| Compound | System | Theory | Hirshfeld charge on the Si atom [e] | Hirshfeld charge on the O atom [e] | Hirshfeld charge on the methyl ligand [e] |
|---|---|---|---|---|---|
| gaseous Si(O)Me⁺ | singlet, cation of: methyloxosilicon | ωB97X-D3(BJ) | 0.98 | -0.28 | 0.30 |